r2SCAN meta-GGA run on amorphous In-Ga oxide (In:Ga = 3:1), Ga atom (neighbours O at 1.83, 1.87 and 1.96 Å; H at 1.53 Å; nearest metal In at 3.04 Å; 1.53 Å from the defect) at an O vacancy holding two H (charge 0; as two H on metals; the missing O was bonded to 2 In and 2 Ga; nearest metals Ga at 1.8 Å, In at 2.3 Å, Ga at 2.5 Å, In at 2.6 Å and Ga at 3.5 Å) (remark: not checked against measurements; a learned potential made the glass; with the core hole its sign may differ) finished: ΔEB(Ga 1s, initial state) with respect to the pristine-film Ga average = -0.19 eV, initial-state gallium 1s core-electron binding energy minus that of the same atom without the defect = -0.45 eV
r2SCAN meta-GGA run on amorphous InGaZnO4 (cooled at 3 K/ps), Ga atom (neighbours O at 1.80, 1.83 and 1.83 Å; H at 1.70 Å; nearest metal Zn at 3.16 Å; 1.7 Å from the defect) at an O vacancy holding one H (charge +1; as H on metal; the missing O was bonded to 1 In, 1 Ga and 1 Zn; nearest metals Ga at 1.9 Å, Zn at 1.9 Å, In at 2.2 Å, Ga at 3.5 Å and Ga at 3.5 Å) (remark: not checked against measurements; a learned potential made the glass; without the cell's charged background, about 0.2 eV higher per unit of positive charge; with the core hole its sign may differ) finished: ΔEB(Ga 1s, initial state) with respect to the pristine-film Ga average = 0.81 eV, initial-state gallium 1s core-electron binding energy minus that of the same atom without the defect = 0.72 eV
r2SCAN meta-GGA run on In-Ga-O in the amorphous phase (In:Ga at. ratio 1:2), Ga atom (bonded to 4 O; to 5 O without the defect; 2.34 Å from the defect) at an O vacancy holding one H (charge -1; as H on metal; the missing O was bonded to 2 In and 2 Ga; nearest metals In at 1.8 Å, Ga at 2.0 Å, In at 2.1 Å, Ga at 2.5 Å and Ga at 3.7 Å) (remark: not checked against measurements; a learned potential made the glass; metals trap two of the electrons, and in HSE06 such forms are almost never as stable as charge +1; without the cell's charged background, about 0.2 eV higher per unit of positive charge; with the core hole its sign may differ) finished: ΔEB(Ga 1s, initial state) with respect to the pristine-film Ga average = 0.12 eV, initial-state gallium 1s core-electron binding energy minus that of the same atom without the defect = -0.05 eV
r2SCAN meta-GGA run on Ga-Zn-O in the amorphous phase (Ga:Zn at. ratio 5:1), Ga atom (with a share of the trapped electrons; neighbours O at 1.84, 1.91 and 1.97 Å; nearest metal Ga at 2.48 Å; 2.69 Å from the defect) at interstitial H (charge -1; as a hydroxyl; nearest metals Ga at 2.4 Å, Ga at 2.5 Å, Ga at 2.5 Å, Ga at 2.7 Å and Ga at 2.9 Å) (remark: not checked against measurements; a learned potential made the glass; metals trap two of the electrons; includes a lasting rearrangement of the glass; without the cell's charged background, about 0.2 eV higher per unit of positive charge; with the core hole its sign may differ) finished: ΔEB(Ga 1s, initial state) with respect to the pristine-film Ga average = 0.10 eV, initial-state gallium 1s core-electron binding energy minus that of the same atom without the defect = 0.34 eV
r2SCAN meta-GGA run on amorphous In-Ga oxide (In:Ga = 1:5), Ga atom (bonded to 4 O; 3.92 Å from the defect) at interstitial H (charge -1; as H on metal; nearest metals Ga at 1.7 Å, Ga at 1.8 Å, Ga at 2.7 Å, Ga at 3.2 Å and Ga at 3.2 Å) (remark: not checked against measurements; a learned potential made the glass; usually not the lowest form at this charge; without the cell's charged background, about 0.2 eV higher per unit of positive charge; with the core hole its sign may differ) finished: ΔEB(Ga 1s, initial state) with respect to the pristine-film Ga average = -0.33 eV, initial-state gallium 1s core-electron binding energy minus that of the same atom without the defect = -0.10 eV
r2SCAN meta-GGA run on a-Ga2O3, Ga atom (bonded to 5 O; 3.85 Å from the defect) at an O vacancy (charge +2; the missing O was bonded to 3 Ga; nearest metals Ga at 2.4 Å, Ga at 2.5 Å, Ga at 2.7 Å, Ga at 3.1 Å and Ga at 3.7 Å) (remark: not checked against measurements; a learned potential made the glass; includes a lasting rearrangement of the glass; without the cell's charged background, about 0.2 eV higher per unit of positive charge; with the core hole its sign may differ) finished: ΔEB(Ga 1s, initial state) with respect to the pristine-film Ga average = 0.28 eV, initial-state gallium 1s core-electron binding energy minus that of the same atom without the defect = 0.17 eV
r2SCAN meta-GGA run on Ga-Zn-O in the amorphous phase (Ga:Zn at. ratio 1:2), Ga atom (neighbours O at 1.84, 1.86 and 1.91 Å; H at 1.58 Å; nearest metal Zn at 2.96 Å; 1.58 Å from the defect) at an O vacancy holding one H (charge +1; as H on metal; the missing O was bonded to 1 Ga and 3 Zn; nearest metals Ga at 1.7 Å, Zn at 2.2 Å, Zn at 2.3 Å, Zn at 2.6 Å and Zn at 3.4 Å) (remark: not checked against measurements; a learned potential made the glass; without the cell's charged background, about 0.2 eV higher per unit of positive charge; with the core hole its sign may differ) finished: ΔEB(Ga 1s, initial state) with respect to the pristine-film Ga average = 0.23 eV, initial-state gallium 1s core-electron binding energy minus that of the same atom without the defect = 0.28 eV
r2SCAN meta-GGA run on Ga-Zn-O in the amorphous phase (Ga:Zn at. ratio 2:1), Ga atom (bonded to 4 O; 3.48 Å from the defect) at interstitial H (charge -1; as a hydroxyl; nearest metals Ga at 2.4 Å, Ga at 2.4 Å, Ga at 2.7 Å, Zn at 2.8 Å and Ga at 3.1 Å) (remark: not checked against measurements; a learned potential made the glass; metals trap two of the electrons; includes a lasting rearrangement of the glass; without the cell's charged background, about 0.2 eV higher per unit of positive charge; with the core hole its sign may differ) finished: ΔEB(Ga 1s, initial state) with respect to the pristine-film Ga average = 0.10 eV, initial-state gallium 1s core-electron binding energy minus that of the same atom without the defect = 0.15 eV
r2SCAN meta-GGA run on Ga-Zn-O in the amorphous phase (Ga:Zn at. ratio 1:5), Ga atom (bonded to 3 O and 1 H; to 4 O without the defect; 1.74 Å from the defect) at an O vacancy holding one H (charge +1; as H on metal; the missing O was bonded to 2 Ga and 1 Zn; nearest metals Ga at 1.9 Å, Ga at 2.0 Å, Zn at 2.6 Å, Zn at 3.0 Å and Zn at 3.4 Å) (remark: not checked against measurements; a learned potential made the glass; without the cell's charged background, about 0.2 eV higher per unit of positive charge; with the core hole its sign may differ) finished: ΔEB(Ga 1s, initial state) with respect to the pristine-film Ga average = 0.86 eV, initial-state gallium 1s core-electron binding energy minus that of the same atom without the defect = 0.67 eV
r2SCAN meta-GGA run on Ga-Zn-O in the amorphous phase (Ga:Zn at. ratio 1:1), Ga atom (bonded to 4 O; 3.21 Å from the defect) at an O vacancy (charge +2; the missing O was bonded to 2 Ga and 2 Zn; nearest metals Ga at 2.2 Å, Zn at 2.4 Å, Zn at 2.5 Å, Ga at 2.6 Å and Ga at 3.2 Å) (remark: not checked against measurements; a learned potential made the glass; without the cell's charged background, about 0.2 eV higher per unit of positive charge; with the core hole its sign may differ) finished: ΔEB(Ga 1s, initial state) with respect to the pristine-film Ga average = -0.01 eV, initial-state gallium 1s core-electron binding energy minus that of the same atom without the defect = 0.34 eV
r2SCAN meta-GGA run on amorphous mixed oxide of indium, gallium and zinc in the atomic proportions 2:3:1, Ga atom (bonded to 4 O; 3.85 Å from the defect) at an O vacancy (charge 0; the missing O was bonded to 2 In, 1 Ga and 1 Zn; nearest metals In at 1.9 Å, Ga at 2.2 Å, Zn at 2.4 Å, In at 2.8 Å and Ga at 3.5 Å) (remark: not checked against measurements; a learned potential made the glass; with the core hole its sign may differ) finished: ΔEB(Ga 1s, initial state) with respect to the pristine-film Ga average = -0.06 eV, initial-state gallium 1s core-electron binding energy minus that of the same atom without the defect = 0.14 eV